Simulation summary

- CoNiCu (I4mm), (100)-plane biaxial strain: +2%, cell clamped out of plane: EAM (force field) energy relative to the unstrained cell 9.407 meV/atom, mean in-plane stress, positive in tension 6.163 GPa
- Mo4RuCo (R-3m): r2SCAN meta-GGA (remark: doubtful: it includes the strain energy of another functional's geometry) formation energy 0.7 eV/atom
- Ga₇AlN₂As₆ (R3): DFT (PBEsol) density 5.758 g/cm³, mean distance to the nearest neighbour 2.139 Å, lattice constant a 9.263 Å, lattice constant c 11.56 Å, mean distance from the N site to its 4 nearest neighbours 1.982 Å
- Al3PAs2 (Imm2): revPBE bulk modulus 69 GPa
- InBNP (P3m1), at 4 GPa: PET-OMat-S (machine-learned potential) lowest optical phonon at the zone centre (negative if imaginary) 123.0 cm⁻¹
- Ca2LaFeO6 (R-3), on the lattice of Sr2LaFeO6: DFT (PBE) magnetic moment 0.3 μB/atom
- LaScTe3 (P3m1), on the lattice of LaAlTe3: PBE+D3(BJ) computed smallest direct gap 0.965 eV
- Fe₂IrNi (P2/m): DFT (PBE) (remark: not the ground state) density of states within about 0.2 eV of the Fermi level 1.208 states/eV per atom, mean Fermi velocity 2.649 10⁵ m/s, spin polarisation near the Fermi level -0.75 %, largest spin moment on one atom 2.595 μB